Calculated properties

Crystal & Symmetry & Method & G_VRH [GPa] & VRH Young's modulus [GPa] & Second-order elastic constant C11 [GPa] & Second-order elastic constant C12 [GPa] & Second-order elastic constant C13 [GPa] & Second-order elastic constant C33 [GPa] \\
\hline
PbCa2NP & P4/mmm & SevenNet-l3i5 (machine-learned potential) & 27.98 & 72.00 & 129.5 & 32.72 & 24.37 & 92.49 \\